Computed values

NbMoPt14 (P4/mmm), neutral Pt vacancy (site 4 of 5), 32-atom cell by HSE06 hybrid DFT → density of states within about 0.4 eV of the Fermi level 0.587 states/eV per atom
Au2Ag (I41/amd), neutral Au interstitial, 24-atom cell by N12 → density of states within about 0.4 eV of the Fermi level 0.273 states/eV per atom
Ta4Nb2VC7 (R3m) by r2SCAN meta-GGA → density of states within about 0.4 eV of the Fermi level 0.362 states/eV per atom
Ag2Au3 (#83), neutral Au-site vacancy (next to 8 Ag and 4 Au), calculated in a cell of 30 atoms by HSE06 hybrid DFT → density of states within about 0.4 eV of the Fermi level 0.229 states/eV per atom
AsHfSbZr (#186), Ta on the Zr site, 1 of 8 replaced by DFT-LDA → density of states within about 0.4 eV of the Fermi level 0.309 states/eV per atom
Ba8CuPd3 (#166) by HSE06 hybrid DFT → density of states within about 0.4 eV of the Fermi level 0.653 states/eV per atom
TiTa3 (P4/mmm), neutral Ti vacancy, 32-atom cell by r²SCAN+SOC → density of states within about 0.4 eV of the Fermi level 1.292 states/eV per atom
Sr3Zn11 (C2/m) by TM → density of states within about 0.4 eV of the Fermi level 0.421 states/eV per atom
Ge2La2Sc (#127), neutral native La interstitial, calculated in a cell of 30 atoms by DFT (PBEsol) → density of states within about 0.4 eV of the Fermi level 0.904 states/eV per atom
RuCoGaGe (F-43m), Si substituting for Ga, 1 in 8 by r2SCAN meta-GGA → density of states within about 0.4 eV of the Fermi level 0.528 states/eV per atom
Nb2Si2W (#127) by DFT (PBEsol) → density of states within about 0.4 eV of the Fermi level 0.585 states/eV per atom, shear modulus (Hill average) 132.1 GPa, Young's modulus (Hill average) 331.9 GPa, elastic constant C11 412.5 GPa, elastic constant C12 153.8 GPa, elastic constant C13 154.7 GPa
GeIn4S3 (#139), neutral In-site vacancy (next to 1 Ge and 5 S), calculated in a cell of 32 atoms by HSE06 hybrid DFT → density of states within about 0.4 eV of the Fermi level 0.177 states/eV per atom
InTi3 (#223) by r2SCAN meta-GGA → density of states within about 0.4 eV of the Fermi level 1.344 states/eV per atom
In3La10Sb3 (#189), neutral In-on-La antisite defect (14-fold site), calculated in a cell of 32 atoms by r²SCAN+rVV10 → density of states within about 0.4 eV of the Fermi level 1.004 states/eV per atom
HfN (#194), C on the N site, 1 of 24 replaced by r2SCAN meta-GGA → density of states within about 0.4 eV of the Fermi level 0.231 states/eV per atom
Mo3Se6TaTe2 (#1), neutral native Mo interstitial, calculated in a cell of 24 atoms by SG4 (remark: doubtful: the cells may differ in a second way, such as a distortion that only some of them made, so their differences needn't come from the stated change) → density of states within about 0.4 eV of the Fermi level 0.297 states/eV per atom
Mn2IrRhCo2Al2 (P-4m2), In substituting for Ir, 1 in 4 by r2SCAN meta-GGA → density of states within about 0.4 eV of the Fermi level 0.448 states/eV per atom, spin polarisation near the Fermi level 31.39 %, net spin moment of the cell 36.84 μB, largest spin moment on one atom 3.496 μB
Pd9Ti2V (#123), neutral Pd-on-vanadium antisite defect, calculated in a cell of 48 atoms by r2SCAN meta-GGA → density of states within about 0.4 eV of the Fermi level 0.519 states/eV per atom, spin polarisation near the Fermi level 24.68 %, net spin moment of the cell 3.765 μB, largest spin moment on one atom 1.697 μB
Ru4Co4Cu8Al15Cd (I4mm) by r2SCAN meta-GGA → density of states within about 0.4 eV of the Fermi level 0.306 states/eV per atom, spin polarisation near the Fermi level -4.12 %, largest spin moment on one atom 0.670 μB
Ni5Ge2 (Cccm), neutral Ni-on-Ge antisite, 28-atom cell by DFT (PBEsol) → density of states within about 0.4 eV of the Fermi level 0.934 states/eV per atom
CoCr2 (#139), Mn on the Co site, 1 of 9 replaced by v2-sregTM → density of states within about 0.4 eV of the Fermi level 0.896 states/eV per atom, spin polarisation near the Fermi level -5.96 %, largest spin moment on one atom 1.176 μB
CuNi2 (#141) by HSE06 hybrid DFT → density of states within about 0.4 eV of the Fermi level 0.382 states/eV per atom, spin polarisation near the Fermi level -40.40 %, largest spin moment on one atom 0.825 μB
Ti2SiMoC4 (P3m1), Pb substituting for Si (site 1 of 2), 1 in 6 by DFT (PBEsol) → density of states within about 0.4 eV of the Fermi level 0.380 states/eV per atom
Mo6PS7Sr (#148), well-separated dopants by r²SCAN+D3(BJ)+SOC → density of states within about 0.4 eV of the Fermi level 0.466 states/eV per atom
LaMg2Si2 (#123), neutral Si-on-Mg antisite defect, calculated in a cell of 40 atoms by r2SCAN meta-GGA → density of states within about 0.4 eV of the Fermi level 0.342 states/eV per atom
Ag3In3Ni4 (#164), neutral Ni-site vacancy (site 2 of 2), calculated in a cell of 30 atoms by HSE06 hybrid DFT → density of states within about 0.4 eV of the Fermi level 0.393 states/eV per atom
CrIn2Se4 (#74), neutral In-on-Cr antisite defect, calculated in a cell of 28 atoms by r2SCAN meta-GGA → density of states within about 0.4 eV of the Fermi level 0.312 states/eV per atom, spin polarisation near the Fermi level 30.07 %, net spin moment of the cell 11.42 μB, largest spin moment on one atom 3.608 μB
Ta5C2N3 (P-6m2) by r2SCAN meta-GGA → density of states within about 0.4 eV of the Fermi level 0.427 states/eV per atom
CuSr2 (#62), La on the Sr site (site 1 of 2), 1 of 16 replaced by HSE06 hybrid DFT → density of states within about 0.4 eV of the Fermi level 0.738 states/eV per atom
Al4CoIr2La (#166), Rh on the Ir site, 1 of 8 replaced by HSE06 hybrid DFT → density of states within about 0.4 eV of the Fermi level 0.302 states/eV per atom
Nb4O5 (#137), F on the O site (site 1 of 2), 1 of 20 replaced by DFT (PBEsol) → density of states within about 0.4 eV of the Fermi level 0.279 states/eV per atom
La3Cu8Zn (P3m1) by HSE12s → density of states within about 0.4 eV of the Fermi level 0.469 states/eV per atom